* Fr2VI5 [Fmm2]: r2SCAN+U+rVV10 separation of the two highest valence bands in the VBM spin channel 0.03 eV
* C22H19CuN3O5S [P1]: r2SCAN+rVV10 separation of the two highest valence bands in the VBM spin channel 0.32 eV, E_VBM − E_VBM(opposite spin) 0.15 eV
* Cu2Ti3O8 [C2/m]: r²SCAN separation of the two highest valence bands in the VBM spin channel 0.21 eV
* strontium molybdate(IV) [C2/m]: r2SCAN+U separation of the two highest valence bands in the VBM spin channel 0.00 eV
* CaCuF4 [Cmc2_1]: r²SCAN separation of the two highest valence bands in the VBM spin channel 0.00 eV
* RbBeUS4 [P2_1/m]: r²SCAN separation of the two highest valence bands in the VBM spin channel 0.15 eV
* C12H20Cl2CuN4O12 [P-1]: r2SCAN+rVV10 separation of the two highest valence bands in the VBM spin channel 0.82 eV, E_VBM − E_VBM(opposite spin) 0.52 eV
* FeAl2 [Fddd]: r²SCAN separation of the two highest valence bands in the VBM spin channel 0.03 eV
* MgTcBr6 [P-31m]: r2SCAN+rVV10 separation of the two highest valence bands in the VBM spin channel 0.03 eV
* Sr2InMoO6 [I4/mmm]: r2SCAN+U separation of the two highest valence bands in the VBM spin channel 1.48 eV
* K5CmO5 [C2/m]: r²SCAN separation of the two highest valence bands in the VBM spin channel 0.29 eV
* Li2NiSiO4 [Pc]: r2SCAN+U separation of the two highest valence bands in the VBM spin channel 0.04 eV
* K2FeVS4 [Fddd]: r2SCAN+rVV10 separation of the two highest valence bands in the VBM spin channel 0.00 eV
* KCu(HSeO3)2Cl [P2/c]: r²SCAN separation of the two highest valence bands in the VBM spin channel 0.41 eV
* MgFeAlCr3O8 [P1]: r2SCAN+U separation of the two highest valence bands in the VBM spin channel 0.85 eV
* La4Cu2ZnMoO12 [C2/m]: r²SCAN separation of the two highest valence bands in the VBM spin channel 0.00 eV
* Cs3Ag2UBr9 [P-3m1]: r2SCAN+U separation of the two highest valence bands in the VBM spin channel 0.00 eV
* NiScAlO4 [Imma]: r2SCAN+U separation of the two highest valence bands in the VBM spin channel 0.29 eV
* GdBiCu2O2S2 [P4mm]: r²SCAN separation of the two highest valence bands in the VBM spin channel 0.00 eV
* Tl2CdNpS4 [P2/m]: r2SCAN+rVV10 separation of the two highest valence bands in the VBM spin channel 0.17 eV
* TlUSe2Cl [P2_1/m]: r2SCAN+rVV10 separation of the two highest valence bands in the VBM spin channel 0.01 eV
* KSrPuCl6 [P-31c]: r2SCAN+rVV10 separation of the two highest valence bands in the VBM spin channel 0.00 eV, E_VBM − E_VBM(opposite spin) 2.54 eV
* LiY2PtO6 [P2_1/c]: r²SCAN separation of the two highest valence bands in the VBM spin channel 0.00 eV
* FrNiTiOF5 [Imma]: r2SCAN+U separation of the two highest valence bands in the VBM spin channel 0.00 eV
* SrVSi2O6 [C2/c]: r2SCAN+U separation of the two highest valence bands in the VBM spin channel 0.00 eV
* Na6CoCl8 [R-3m]: r2SCAN+U separation of the two highest valence bands in the VBM spin channel 0.03 eV
* FeGeSbO6 [P-31c]: r2SCAN+U separation of the two highest valence bands in the VBM spin channel 0.02 eV
* KAgVBr6 [C2]: r2SCAN+U+rVV10 separation of the two highest valence bands in the VBM spin channel 0.03 eV
* MgMn3TiO8 [Cm]: r2SCAN+U separation of the two highest valence bands in the VBM spin channel 0.00 eV
* Fe3Br8 [C2/m]: r2SCAN+U+rVV10 separation of the two highest valence bands in the VBM spin channel 0.07 eV
* BaSrMnTe3 [Cmcm]: r2SCAN+rVV10 separation of the two highest valence bands in the VBM spin channel 0.00 eV
* AcCoNbO6 [C2]: r2SCAN+U separation of the two highest valence bands in the VBM spin channel 0.08 eV